First-principles data

DFT (PBEsol) run on fluorite-type nickel disilicide, -1.5% uniaxial deformation along [001] finished: ρλ perpendicular to the c-axis = 12.60 10⁻¹⁶ Ω m², ρλ along the c-axis = 13.90 10⁻¹⁶ Ω m², E(ε) − E(0) = 0.704 meV/atom, uniaxial stress σ (positive in tension) = -1.092 GPa
DFT (PBEsol) run on AlB2-type tantalum diboride finished: ρλ perpendicular to the c-axis = 5.769 10⁻¹⁶ Ω m², ρλ along the c-axis = 5.556 10⁻¹⁶ Ω m²
optB88-vdW run on bcc tantalum, +1% equibiaxial strain in (001) finished: ρλ perpendicular to the c-axis = 4.262 10⁻¹⁶ Ω m², ρλ along the c-axis = 4.043 10⁻¹⁶ Ω m², E(ε) − E(0) = 2.234 meV/atom, mean in-plane stress (negative in compression) = 2.023 GPa
DFT (PBEsol) run on Nb1 W2 (space group P-3m1, no. 164) finished: ρλ perpendicular to the c-axis = 7.814 10⁻¹⁶ Ω m², ρλ along the c-axis = 7.979 10⁻¹⁶ Ω m²
r2SCAN meta-GGA run on Hf1 N3 Ti2 (space group I4/mmm, no. 139) finished: ρλ perpendicular to the c-axis = 5.976 10⁻¹⁶ Ω m², νH = 0.233, vL (polycrystal) = 7.825 km s⁻¹, shear sound speed (polycrystalline) = 4.616 km s⁻¹, ΘD (elastic) = 699.0 K
r2SCAN meta-GGA run on In1 Ti2 (space group I4/mmm, no. 139), cell parameters taken from Ti₂Cd finished: ρλ perpendicular to the c-axis = 7.540 10⁻¹⁶ Ω m², ρλ along the c-axis = 15.67 10⁻¹⁶ Ω m²
DFT (PBEsol) run on α-Ti (space group P63/mmc) finished: ρλ perpendicular to the c-axis = 12.46 10⁻¹⁶ Ω m², ρλ along the c-axis = 9.663 10⁻¹⁶ Ω m²
r2SCAN meta-GGA run on B11 ZrAg (space group P4/nmm) finished: ρλ perpendicular to the c-axis = 12.17 10⁻¹⁶ Ω m², ρλ along the c-axis = 16.58 10⁻¹⁶ Ω m²
DFT (PBEsol) run on B1 Y2 (space group R-3m, no. 166), cell parameters taken from Y₂C finished: ρλ perpendicular to the c-axis = 9.245 10⁻¹⁶ Ω m², ρλ along the c-axis = 16.79 10⁻¹⁶ Ω m²
DFT (PBEsol) run on Al1 C1 N1 Ti1 (space group R3m, no. 160) finished: ρλ perpendicular to the c-axis = 76.28 10⁻¹⁶ Ω m², ρλ along the c-axis = 49.84 10⁻¹⁶ Ω m², νH = 0.228, vL (polycrystal) = 10.23 km s⁻¹, shear sound speed (polycrystalline) = 6.073 km s⁻¹, ΘD (elastic) = 951.1 K
DFT (PBEsol) run on Hf2 N3 V1 (space group P-3m1, no. 164) (remark: doubtful) finished: ρλ perpendicular to the c-axis = 7.687 10⁻¹⁶ Ω m², ρλ along the c-axis = 10.14 10⁻¹⁶ Ω m², νH = 0.254, vL (polycrystal) = 6.554 km s⁻¹, shear sound speed (polycrystalline) = 3.765 km s⁻¹, ΘD (elastic) = 569.2 K
revPBE run on tantalum diphosphide (space group P6/mmm, no. 191) finished: ρλ perpendicular to the c-axis = 6.049 10⁻¹⁶ Ω m², ρλ along the c-axis = 4.492 10⁻¹⁶ Ω m²